Simulation summary

| formula | symmetry | functional | Voigt–Reuss–Hill shear modulus [GPa] | Young's modulus (Voigt–Reuss–Hill average) [GPa] | C11 [GPa] | C12 [GPa] | C13 [GPa] | C33 [GPa] |
|---|---|---|---|---|---|---|---|---|
| Ta3NbW4 | P4/mmm | PET-OMAD-S (machine-learned potential) | 59.94 | 165.3 | 307.5 | 188.9 | 188.8 | 309.1 |